Simulation summary

According to PBEsol, a 3-fold coordinated fluorine atom in a 2.4 nm HfO₂ dielectric (1 nm SiO₂ underlayer, +0.2 V dipole) has an equivalent oxide thickness of 1.54 nm.